Simulation summary

NaCl-type AlN with 4.17% Mg and 2.08% Ta substitution on the cation sublattice, fully relaxed Al₄₅Mg₂TaN₄₈ supercell, one special quasi-random structure
functional: DFT-LDA
remark: not checked against measurements
unit-cell parameter a: 4.034 Å